r2SCAN+rVV10 run on BiCu2Se3 [Cc] finished: ρλ figure of merit along the worst transport axis = 28.9 ×10⁻¹⁶ Ω m²